DFT results

FePt5 [Cmmm]
functional: r²SCAN, Reuss's bound at 300 K
r2SCAN Reuss-averaged bulk modulus at room temperature: 242.2 GPa

P2SrZn2 [P-3m1]
functional: r²SCAN+rVV10
theoretical density: 4.60 g/cm^3
energy above the lowest-energy combination of other phases: -99 meV per atom
cohesive energy (E_coh): 3.32 eV/atom

N3TaZn2 [Cmc2_1]
functional: DFT-r2SCAN
electronic contribution to the dielectric constant: 6.37

Hf5Sn4 [P63/mcm]
functional: r²SCAN+rVV10
mean atomic volume: 21.3 Å^3/atom